crystal & functional & remark & result \\
\hline
single O vacancy in a freestanding SnO monolayer & rev-vdW-DF2 & not checked against measurements & formation energy for charge state q = 0, with O$_2$ gas as the source 4.11 eV; defect formation energy in the neutral charge state, Sn-rich limit 1.49 eV; defect formation energy in the neutral charge state, O-rich limit 4.11 eV \\
N_Mo point defect in suspended monolayer MoSi$_2$N$_4$ & HSE & not checked against measurements & formation energy when neutral (from N2 gas and bcc Mo) 10.91 eV \\
Cl on Te's site in free-standing monolayer 2H-WTe2 & r2SCAN+rVV10 & depends on the cell's size; a carrier spreads over the cell; not checked against measurements & formation enthalpy of the neutral defect with respect to Cl$_2$(g) and Te(s) 0.26 eV \\
substitutional Al on the Mo site in freestanding 2H-MoSe$_2$ monolayer & HSE & not checked against measurements & ΔE$_f$(q = 0) with μ_Al from fcc Al and μ_Mo from bcc Mo 2.87 eV \\
Zn_Sn in free-standing puckered monolayer SnSe & r2SCAN+rVV10 & a lower bound, as the guest's own compounds aren't counted; not checked against measurements & zero-charge defect formation energy, tin-rich growth conditions, bulk hcp Zn as reference phase -0.14 eV; zero-charge defect formation energy, selenium-rich growth conditions, bulk hcp Zn as reference phase -0.79 eV \\
C interstitial inside the layer of free-standing monolayer 1T-HfS$_2$ & r2SCAN+rVV10 & the same atoms are lower as another defect; not checked against measurements & formation energy when neutral (from graphite) 4.19 eV \\
Sb adatom on free-standing monolayer 2H-WSe$_2$ & rev-vdW-DF2 & not checked against measurements & charge-neutral formation energy relative to the elemental solid of Sb 2.62 eV \\
substitutional Pt on the Mo site in freestanding 2H-MoS$_2$ monolayer & HSE & a hybrid suits the metal reservoir poorly; not checked against measurements & ΔE$_f$(q = 0) with μ_Pt from fcc Pt and μ_Mo from bcc Mo 5.09 eV \\
Mn on W's site beside an adatom of H in free-standing monolayer 2H-WS2 & r2SCAN+rVV10 & a lower bound, as the guest's own compounds aren't counted; not checked against measurements & formation energy when neutral (W-rich, with Mn from α-Mn and H from H2 gas) 2.26 eV; formation energy when neutral (S-rich, with Mn from α-Mn and H from H2 gas) -0.29 eV \\
Pd_N in free-standing monolayer h-BN & r2SCAN+rVV10 & a lower bound, as the guest's own compounds aren't counted; not checked against measurements & formation energy at q = 0 under boron-rich conditions with face-centered cubic palladium as the Pd source 4.62 eV; formation energy at q = 0 under nitrogen-rich conditions with face-centered cubic palladium as the Pd source 7.31 eV \\
Si on Se's site in free-standing monolayer InSe & HSE & a lower bound, as the guest's own compounds aren't counted; not checked against measurements & E$_f$ (q = 0, In-rich, μ_Si = μ(diamond-structure Si)) 1.94 eV; E$_f$ (q = 0, Se-rich, μ_Si = μ(diamond-structure Si)) 3.23 eV \\
Au adatom on free-standing monolayer 2H-MoTe$_2$ & HSE & not checked against measurements & ΔH$_f$(q = 0) vs fcc Au 2.12 eV \\